Simulation summary

Within r²SCAN, an O atom (bonded to 3 In and 1 Ga; 3.04 Å from the defect) (the higher in shift of 2 such) at an O vacancy holding one H (charge +1; as H on metal; the missing O was bonded to 2 Ga and 1 Zn; nearest metals Ga at 1.8 Å, Ga at 2.1 Å, Zn at 2.7 Å, In at 3.6 Å and In at 3.9 Å) in low-density a-InGaZnO4 model with ρ = 5.24 g·cm⁻³ (remark: not checked against measurements; a learned potential made the glass; without the cell's charged background, about 0.2 eV higher per unit of positive charge; with the core hole its sign may differ) is found to have an initial-state O 1s binding-energy shift (relative to its element's mean in the defect-free film) of 0.70 eV and an initial-state O 1s binding-energy shift (relative to the same atom without the defect) of 0.35 eV.

Within r²SCAN+rVV10, regular Si-O bond near the a-La2O3/a-SiO2 interface (2.7 Å into the amorphous SiO2 from interface 1, total charge 0, reaction: Si-O + H2O → Si-OH + H-O) (remark: one path at one site in one model; not checked against measurements) is found to have a reaction energy (final less initial state) of -1.57 eV.

Within r²SCAN-D4/SMD//B3LYP-D4, the wet-etch step in which aqueous F⁻ breaks the Y-O bond of the Y2O3 cluster model Y(OH)F(H2O)-OY(OH)2(H2O) (3 further explicit waters, etchant at 1 mol/L, a path on which the metal first binds the new group) (remark: this method missed its lab check; the change with temperature is unreliable; the metal has fewer neighbors than in many solids, so may react far more easily than its film; the metal may hold too few waters; ωB97M-V's barriers on metals are below measured ones; forms with a further bridge, which can be much lower, were left out) is found to have a log10 of the Eyring rate per bond in s⁻¹ (80 °C, 1 mol/L of etchant) of 7.2.

perovskite (BaTiO3)_8 containing 1 substitutional Si at Ti positions (stress-free, space group Cm, pseudocubic axes a ≤ b ≤ c) was studied in r²SCAN+rVV10 (remark: not checked against measurements; functionals give different space groups; includes local shifts around the defects), where its mean polar displacement of Ti along a equals 0.059 Å, its mean polar displacement of Ti along b equals 0.059 Å and its mean polar displacement of Ti along c equals 0.175 Å.

An O atom (of a hydroxyl; neighbours Ga at 2.15 Å (which has 5 O), In at 2.16 Å (5 O); H at 0.967 Å; 0.97 Å from the defect) at interstitial H (charge +1; as a hydroxyl; nearest metals Ga at 2.6 Å, In at 2.6 Å, In at 2.6 Å, In at 3.0 Å and Zn at 3.2 Å) in amorphous In-Ga-Zn oxide (In:Ga:Zn = 3:1:1) (1 eV broadening, energy scale calibrated to ZnO's measured peak) was studied in r²SCAN with half a core hole (remark: such values missed their lab check; a learned potential made the glass), where its onset of the O K-edge absorption (where the cross-section reaches 0.25 Mb) equals 532.99 eV, its centroid of the O K-edge absorption (over 528 to 548 eV) equals 539.64 eV, its peak energy of the O K-edge absorption (1st of 4 peaks) equals 535.3 eV, its peak energy of the O K-edge absorption (2nd of 4 peaks) equals 537.3 eV, its peak energy of the O K-edge absorption (3rd of 4 peaks) equals 540.4 eV and its peak energy of the O K-edge absorption (4th of 4 peaks) equals 546.3 eV.

The reaction Si-O + NH3 → Si-NH2 + H-O of one molecule with one Si-O bond in amorphous Si2N2O (at one 1.64 Å bond picked as typical, with the attacked Si bonded to 1 O and 3 N, and the leaving O to 2 Si at an angle of 114° to the bond) was studied in r²SCAN+rVV10 (remark: this method missed its lab check on reaction energies; a learned potential made the glass; other bonds change too; the attacked bond doesn't fully break), where its reaction energy (from the free gas and the empty glass, negative if favourable) equals 1.44 eV.

Within r²SCAN, Ba on Si's site in α-Si3N4 in P31c (on the 6c site with 4 N neighbours at a mean 1.74 Å) is found to have a unpaired electrons (charge 0) of 0.0, a unpaired electrons (charge -1) of 1 and a unpaired electrons (charge -2) of 0.0.

Within PBE0-D3(BJ)/SMD//B3LYP-D4, the aqueous cleavage of the Si-Si bond of SiH2(OH)-Si(SiH3)2GeH3 (a cluster model of SiGe) by HF2⁻ (3 further explicit waters, etchant at 1 mol/L, associative path) (remark: this method missed its lab check; rough, as its top isn't a saddle) is found to have a Gibbs energy barrier at 25 °C (largest rise from the reactants or any minimum reached first) of 80.4 kJ/mol and a log10 of the Eyring rate per bond in s⁻¹ (25 °C, 1 mol/L of etchant) of -1.3.

Within optB88-vdW//rev-vdW-DF2, the splitting of surface-bound SiOC(CH3)(CHC(CH3)(O)) into surface-bound acac and one Si adatom on the (211) face of Rh (acac: acetylacetonate) (remark: not checked against measurements) is found to have a reaction energy (each species adsorbed separately) of 0.28 eV.

the product complex of the vapor-phase ligand redistribution TaBr5 + AlH3 → TaHBr4 + AlH2Br (singlet) was studied in PW6B95-D3(BJ)//ωB97X-D3(BJ) (remark: not checked against measurements), where its enthalpy at 298 K relative to the separated reactants equals -165.6 kJ/mol.

MoO2Br2 adsorbed on hydroxylated monoclinic ZrO2(-111), with 4.5 bridging OH per nm² (1.33 nm² cell) was studied in transition-state theory on rev-vdW-DF2//r²SCAN+rVV10 (remark: not checked against measurements; includes a rearrangement of the surface; the adsorbed molecule has a nearly broken bond), where its Arrhenius activation energy of molecular desorption (250 °C) equals 2.09 eV, its log10 of the rate constant of molecular desorption in s⁻¹ (150 °C) equals -6.8, its log10 of the rate constant of molecular desorption in s⁻¹ (250 °C) equals -2.0, its log10 of the rate constant of molecular desorption in s⁻¹ (350 °C) equals 1.2 and its log10 of the rate constant of molecular desorption in s⁻¹ (450 °C) equals 3.5.

Within r²SCAN+rVV10, wurtzite Al0.67Sc0.33N with 16.7% La on the cation sublattice ((0001) film at -1% biaxial strain, one quasi-random Al24Sc16La8N48 cell, uniform polarization reversal through the layered hexagonal structure) (remark: not checked against measurements) is found to have a switching barrier of 295.1 meV per formula unit, an energy of the reversed state relative to the start, with the dopants left in place of 1.5 meV per formula unit and a spontaneous polarization (half the charge switched along c) of 101.2 μC/cm².

the pre-addition complex of MoO2I2 with N2H4 en route to MoO(NH2NH)(OH)I2 in the gas phase (singlet) was studied in ωB97X-D3(BJ), where its entropy at 298 K and 1 bar relative to the separated reactants equals -167.8 J/(mol K) and its total Hirshfeld charge on the first reactant's atoms equals -0.27 e.

Ru_4 on clean tetragonal W2N(001) (β-Mo2N structure) (lowest form found, unreacted with the surface) was studied in GGA-PBEsol (remark: the same calculation in r2SCAN+rVV10 missed its lab check; rests on an intact structure that is metastable against reacting with the surface; the surface is metastable, as it has a lower form), where its binding energy per atom against isolated adatoms (positive if bound) equals 0.21 eV, its energy to detach one atom as an isolated adatom equals 0.52 eV, its energy per atom relative to the bulk metal equals 0.95 eV, its binding energy per atom against free atoms (positive if bound) equals 6.82 eV and its energy to split into adsorbed clusters of 2 and 2 atoms equals 1.40 eV.

An In atom (bonded to 5 O at 2.06 to 2.22 Å) in a-InGaZnO (In:Ga:Zn = 2:1:1) (defect-free, quenched sample 7) was studied in HSE06 on r²SCAN geometries (remark: such values missed their lab check, which had only other elements; a learned potential made the glass), where its quadrupole coupling C_Q of ¹¹⁵In equals -171 MHz.

Within rev-vdW-DF2//r²SCAN+rVV10, the reaction Ru* + 2 HCl(g) + 2 PMe3(g) → RuCl2(PMe3)2(g) + H2(g) at the added Ru atom (originally bonded to 3 Ru) on Ru(0001) with an adatom (1.57 nm² cell) (remark: not checked against measurements; its electronic state is in doubt) is found to have an overall reaction energy per atom removed of -2.83 eV.

The reaction Ru(EtCp)(dmpd) → C14H19Ru* + H* (by C-H scission; Ru(EtCp)(dmpd) = (2,4-dimethylpentadienyl)(ethylcyclopentadienyl)ruthenium) on Cu2O(100) with 5.6 bridging OH per nm² (a model of copper's native oxide) (1.43 nm² cell) was studied in HSE06-D3(BJ)//r²SCAN+rVV10 (remark: r2SCAN+rVV10 missed its lab check on barriers; crowded by its periodic images), where its activation barrier (from the adsorbed state) equals 1.68 eV.

Within rev-vdW-DF2, the band of the Ge-Si stretch of SiH bonded to Ge and two Si (mixed with the motion of the slab's own bonds; one mode per cell) at the reacting site after the step SiH2* → SiH* + H* (bridging neighbouring atoms of two dimers in one row (Si and Ge)) on (001)-oriented silicon (2×1 surface, bare apart from the active site) (2.4 nm² cell) (remark: not checked against measurements; the product may have lower forms; less sure, as it couples to atoms that were held) is found to have an infrared intensity (per cell, field normal to the surface) of 0.3 km/mol.

Within PBE0-D3(BJ)//ωB97X-D3(BJ), gaseous IrCp(C2H4)(CO) (name: carbonyl(cyclopentadienyl)(ethylene)iridium) (remark: not checked against measurements; the ion is at best metastable; a dipole-bound anion wouldn't show in this basis) is found to have an adiabatic electron affinity of -0.34 eV.

Within LAK on r²SCAN geometries, an In atom (bonded to 5 O; 2.53 Å from the defect) at interstitial H (charge -1; as a hydroxyl; nearest metals In at 2.4 Å, In at 2.5 Å, In at 2.5 Å, In at 2.6 Å and In at 3.1 Å) in amorphous In-Ga-Zn oxide (In:Ga:Zn = 10:1:1) (remark: such values missed their lab check, which had only other elements; a learned potential made the glass; it may ionize in a larger cell; metals trap two of the electrons, and in HSE06 such forms are almost never as stable as charge +1; includes a lasting rearrangement of the glass) is found to have a quadrupole coupling C_Q of ¹¹⁵In of 326 MHz.

gaseous Co(hmds)(tmeda)(C4H14NSi2) (C4H14NSi2 has SMILES C[SiH](C)[N-][SiH](C)C) (from the crystal with space group P21, 2 formula units per primitive cell) was studied in rev-vdW-DF2, where its dipole moment equals 6.74 D and its mean Co-N bond length equals 2.080 Å.

Within ωB97M-V//ωB97X-D3(BJ), gaseous ZrCpH (name: (cyclopentadienyl)hydridozirconium) (remark: the singlet is spin-contaminated, so the true gap is probably about twice this) is found to have an electronic energy of the singlet relative to the triplet of 0.10 eV.

The reaction O-H* + HfCp(NMe2)3 → O-Hf(C5H5)(NMe2)2* + HNMe2 (HfCp(NMe2)3 = (cyclopentadienyl)tris(dimethylamido)hafnium) at a full inhibitor layer of methanesulfonic acid (bound by MeSO3H + OH* → CH3SO3* + H2O; 3.4 per nm²), less one molecule per cell, on amorphous SiO2 with 4.1 OH/nm² (1.45 nm² cell, gas at 10 Pa) was studied in transition-state theory on rev-vdW-DF2//r²SCAN+rVV10 (remark: not checked against measurements; a spectator ligand has slipped on or left its metal; an unconfirmed saddle; one patch of a glass that a learned potential made; the slab has a lower form; with estimated vibrations), where its log10 of the net rate per site in s⁻¹, ignoring competing reactions (150 °C) equals -6.7, its log10 of the net rate per site in s⁻¹, ignoring competing reactions (250 °C) equals -6.5 and its log10 of the net rate per site in s⁻¹, ignoring competing reactions (350 °C) equals -6.4.

Within PBEsol ΔSCF on r²SCAN+rVV10 geometries, a C atom (bonded to N and 3 C) of intact adsorbed tBuNH2 on bare NiAl(110) (coverage 1.08 per nm²) (remark: not checked against measurements; the hole is probably overscreened in this small cell) is found to have a core-level C 1s binding-energy shift (relative to C bonded to N and 3 C in gaseous tBuNH2, after adding the adsorbate-free surface's work function) of -0.04 eV.

Within ωB97M-V//ωB97X-D3(BJ), the gas-phase dissociative ionization e⁻ + GaCl2(OH2) → GaCl(OH2) + Cl⁺ + 2 e⁻ (remark: not checked against measurements) is found to have a thermochemical threshold energy at 0 K of 15.25 eV.

The reaction O-H* + InCp → O-In* + CpH (first ligand exchange) on OH-covered bixbyite In2O3(111), bridging OH site density 3.4 per nm² (1.78 nm² cell) was studied in HSE06-D3(BJ)//r²SCAN+rVV10 (remark: r2SCAN+rVV10 missed its lab check on barriers; a higher saddle may lie on the way; a lower path may exist), where its transition-state energy (relative to the separated reactants) equals 0.03 eV and its reverse barrier (from the adsorbed products) equals 0.86 eV.

Within LAK on r²SCAN geometries, an O atom (bonded to 4 Zn; 3.12 Å from the defect) at interstitial H (charge -1; as H on metal; nearest metals Zn at 1.7 Å, Zn at 1.7 Å, Zn at 2.6 Å, Ga at 2.6 Å and Zn at 3.4 Å) in amorphous oxide of Ga and Zn in the atomic ratio 1:2 (remark: such values missed their lab check; a learned potential made the glass; usually not the lowest form at this charge) is found to have a quadrupole coupling C_Q of ¹⁷O of -1.77 MHz.

A surface Zn atom (bonded to 3 O, and to N of the adsorbate; 0.1 Å above the adsorbate-free surface's top heavy atom; one of 2 alike) beside the adsorbed product of the step Hf(NEtMe)4 → Hf(NEtMe)3* + NEtMe* on bare wurtzite ZnO(10-10) (coverage 0.75 per nm²) was studied in HSE06 ΔSCF on r²SCAN+rVV10 geometries (remark: its lab check passed, but had no case like this; the product may have lower forms), where its core-level Zn 2p3/2 binding-energy shift (relative to the substrate's own line) equals -0.06 eV.

Within scalar-relativistic Hartree-Fock, a pair of neutral H and Hf atoms in vacuum (lowest electronic state found, head-on collision, by centre-of-mass energy) (remark: not checked against measurements) is found to have a distance of closest approach (at 300 eV) of 0.3649 Å, a distance of closest approach (at 1000 eV) of 0.221 Å and a distance of closest approach (at 3000 eV) of 0.1273 Å.

Within CCSD(T)//ωB97X-D3(BJ), the gas-phase dissociative ionization e⁻ + LuI3 → LuI2⁺ + I + 2 e⁻ (remark: not checked against measurements) is found to have a thermochemical threshold energy at 0 K of 10.49 eV.

Within GGA-PBEsol, polar orthorhombic (Pca21) ZrO2 with Gd on 6.25% of the cation sites and compensating vacancies on 1.56% of the O sites ((001) film at +3% biaxial strain, one quasi-random Zr30Gd2O63 cell, single domain, axis 1 the long one and 3 along the polarization as counted from fluorite) (remark: not checked against measurements) is found to have a piezoelectric constant e33 of -2.16 C/m², a piezoelectric constant e31 of -3.24 C/m², a piezoelectric constant e32 of -2.20 C/m², a piezoelectric constant e15 of -0.55 C/m² and a piezoelectric constant e24 of 0.57 C/m².

The reaction Hf(MeCp)2Me(OMe) → Hf(MeCp)2(OMe)* + Me* (Hf(MeCp)2Me(OMe) = methoxo(methyl)bis(methylcyclopentadienyl)hafnium) at a full inhibitor layer of acetic acid (bound by AcOH → C2H3O2* + ½ H2; 7.4 per nm²), less one molecule per cell, on bare W(110) (1.48 nm² cell) was studied in optB88-vdW//r²SCAN+rVV10 (remark: not checked against measurements; from a constrained structure, not a true saddle; the inhibitors move aside, over an unknown barrier), where its transition-state energy (relative to the separated reactants) equals 3.51 eV, its activation barrier (from the adsorbed state) equals 4.25 eV and its shift of the transition-state energy by the inhibitor (inhibited less uninhibited surface, each at its best site) equals 5.93 eV.